Simulation summary

According to HSE, the (100) surface of Mg2SnO4 [P4122] (ending in Mg (out of Mg2O2) over 2 O, from the bulk band edges) has an EA of 2.17 eV.
According to r²SCAN, a (0 1 0) slab of Hg(OH)F (mercury(II) hydroxide fluoride) [P2$_1$2$_1$2$_1$] (outermost layer OF, subsurface Hg$_2$H$_2$, from the bulk band edges) has an E$_{vac}$ − E$_{VBM}$ of 6.97 eV.
At the r²SCAN level, a La$_5$V$_3$O$_7$Se$_6$(0 1 1) slab [Pmmn] (outermost layer OSe, subsurface La) shows an out-of-plane displacement of outer oxygen atoms (positive away from the slab centre) of -0.18 Å and an out-of-plane displacement of outer selenium atoms (positive away from the slab centre) of 0.13 Å.
At the r²SCAN level, Ni and Ti on each other's sites in TiNiAs [Pnma] (charge: 0) shows an antisite pair formation energy (nearby sites) of 1.81 eV.
At the r2SCAN+rVV10 level, Fr$_2$LiGaAs$_2$ [Ibam] shows an energy above the hull (EAH) of 0.0 meV atom⁻¹, a density of 6.21 g cm⁻³ and a formation energy with SOC of -0.680 eV/atom.
At the r2SCAN with HSE06 band edges level, an Al interstitial defect ($\mathrm{Al_{i}}$) in MgO (magnesium oxide) (remark: further charges may be stable) shows a free-to-bound emission linewidth at 300 K (hole capture in charge state +2) of 0.95 eV.
According to r²SCAN, the (10-11) surface of Ba6SrZr(BO3)6 [R-3] (ending in BO over SrO2, from the bulk band edges) has an E$_{vac}$ − E$_{VBM}$ of 6.15 eV.
At the HSE level, the (11-1) surface of Ag2Ga2Te3S [C2] (ending in AgTe over Ga, from the bulk band edges) shows an EA of 4.18 eV.
According to r2SCAN+rVV10 with HSE06 band edges, Er substituting for Sr ($\mathrm{Er_{Sr}}$) in ordered SrSe$_{0.25}$S$_{0.75}$ [C2/m] (Wyckoff 4i, x = 0.37, y = 0, z = 0.13, growth conditions giving the defect its lowest formation energy) has a defect formation enthalpy with the Fermi energy at midgap of -0.89 eV.
At the r2SCAN+rVV10 with HSE06 band edges level, a F dopant on a Se site (FSe) in SnHgCu2Te2Se2 [#5] (in the growth that favours it most) shows a formation energy at the VBM for charge state +1 of 1.23 eV and a formation energy at the VBM for charge state -1 of 1.56 eV.
At the r²SCAN level, a random alloy of Ga$_{0.875}$Mo$_{0.125}$N [P6$_3$mc] shows a site-averaged size of the atomic-sphere spin moment on molybdenum of 0.24 μ_B.
At the r²SCAN level, an In$_2$GeS$_4$(1 0 0) slab [C2/m] (outermost layer a half layer of Ge, subsurface S) shows a surface energy γ of 0.10 J m-2.
According to r²SCAN, an Y$_3$Co(0 1 0) slab [Pnma] (outermost layer Y, subsurface YCo) has a tensile surface stress τ averaged over in-plane directions of 0.7 N/m.
According to r²SCAN, an ordered Ga$_{0.875}$Al$_{0.125}$As(1 1 0) slab [F-43m] (outermost layer Ga$_3$AlAs$_4$, subsurface Ga$_4$As$_4$, from the bulk band edges) has an E$_{vac}$ − E$_{VBM}$ of 5.17 eV.
According to HSE, a Rb$_2$LiVCl$_6$(1 0 0) slab [C2/m] (outermost layer Rb, subsurface Cl, from the bulk band edges) has an EA of 3.71 eV.
According to r2SCAN with HSE06 band edges, interstitial H in BaPd(PO4)2 [C2/m] (in equilibrium with the phases into which the crystal would decompose) (remark: further charges may be stable) has a defect formation enthalpy with the Fermi energy at midgap of 0.34 eV.
According to r2SCAN+rVV10 with HSE06 band edges, the O vacancy ($\mathrm{V_{O}}$) in BiO(IO$_3$) (bismuth oxyiodate) [Pca2$_1$] (Wyckoff 4a, (x, y, z) = (0.12, 0.22, 0.39), μ$_i$ fixed by the compound's decomposition products) (remark: further charges may be stable) has a defect formation enthalpy with the Fermi energy at midgap of 1.47 eV.
At the r²SCAN level, a CuAlSeS(1 1 0) slab [I2$_1$2$_1$2$_1$] (outermost layer CuAlSe$_2$, subsurface CuAlS$_2$, from the bulk band edges) shows an EA of 3.67 eV.
At the r2SCAN+rVV10 on a learned potential's paths level, O hopping between interstitial positions in antiperovskite Sr$_3$SnO [Pm-3m] (path: the easiest) shows an E$_m$ of 0.32 eV.
At the r2SCAN+rVV10 level, a C$_4$H$_4$CdN$_4$O$_6$(1 0 0) slab [P2$_1$/c] (outermost layer a half layer of O, subsurface N, O, O, O, H, H, a half layer of O and H, from the bulk band edges) shows an EA of 4.82 eV.
According to r2SCAN+rVV10, the (20-1) surface of Bi3Se2S2 [C2/m] (ending in BiSe over S) has a surface energy γ of 0.29 J m-2.
At the r2SCAN+U level, a random alloy of Ni0.083Ca0.917Nb2O6 [Pbcn] shows a cell volume per atom of 12.5 Å^3/atom.
At the r2SCAN+rVV10 with HSE06 band edges level, Tm substituting for Bi ($\mathrm{Tm_{Bi}}$) in rhombohedral bismuth(III) selenide [R-3m] (growth conditions giving the lowest defect formation energy) shows a defect formation enthalpy with the Fermi energy at midgap of 0.10 eV.
At the r²SCAN level, the (10-11) surface of Y10RhAl3 [P63/mmc] (ending in half a plane of Y over Y and 2 Al) shows a vacuum work function of 3.14 eV.
At the r2SCAN+rVV10 with HSE06 band edges level, Bi vacancy in La4Bi2S9 [Pnma] (site 4c at 0.43 0.25 0.44, in the growth that favours it most) (remark: further charges may be stable) shows a formation energy at the VBM for charge state +1 of 1.40 eV, a formation energy at the VBM for charge state -1 of 2.80 eV, a formation energy at the VBM for charge state -2 of 3.94 eV and a formation energy at the VBM for charge state -3 of 4.71 eV.
According to r²SCAN, the (001) surface of Ba2SrWO6 [I4/m] (ending in O over 2 Ba, from the bulk band edges) has an E$_{vac}$ − E$_{VBM}$ of 4.34 eV.
According to r2SCAN+rVV10 with HSE06 band edges, the P vacancy ($\mathrm{V_{P}}$) in MgSnAsP [I2$_1$2$_1$2$_1$] (growth conditions giving the lowest defect formation energy) has a defect formation enthalpy with the Fermi energy at midgap of 1.89 eV.
According to r²SCAN, a (1 0 0) slab of SrSeO$_3$ (strontium selenite) [Pnma] (outermost layer O, subsurface Se) has a surface energy γ of 0.34 J m-2.
According to r2SCAN+rVV10, the neutral Zn vacancy ($\mathrm{V_{Zn}}$) in ordered ZnTe$_{0.5}$Se$_{0.5}$ [Cm] (Wyckoff position 2a at (0.24, 0, 0.75), Zn-rich limit) has a defect formation energy (no ionic relaxation) of 3.00 eV and a change in total magnetic moment of 0.0 μ_B.
According to r²SCAN, the Zn-O pair ($\mathrm{Zn_{Ga}}$–$\mathrm{O_{P}}$) in GaP (gallium phosphide) has an E$_{bind}$ ($\mathrm{O_{P}}$ (q = +1) + $\mathrm{Zn_{Ga}}$ (q = -1) → ($\mathrm{O_{P}}$–$\mathrm{Zn_{Ga}}$) (q = 0), positive = bound) of 0.86 eV and an E$_{bind}$ ($\mathrm{O_{P}}$ (q = -1) + $\mathrm{Zn_{Ga}}$ (q = -1) → ($\mathrm{O_{P}}$–$\mathrm{Zn_{Ga}}$) (q = -2), positive = bound) of -0.18 eV.
According to HSE, a vacancy of N next to interstitial H in beta-Si3N4 [P63/m] has a μ$_{spin}$(q = +2) of 0 μ_B, a μ$_{spin}$(q = -2) of 0 μ_B and a μ$_{spin}$(q = -3) of 1 μ_B.
At the r2SCAN with HSE06 band edges level, Mg substituting for Al ($\mathrm{Mg_{Al}}$) in Al$_2$GeO$_4$F$_2$ [Pnma] (growth conditions giving the lowest defect formation energy) (remark: further charges may be stable) shows a defect formation enthalpy with the Fermi energy at midgap of 0.53 eV.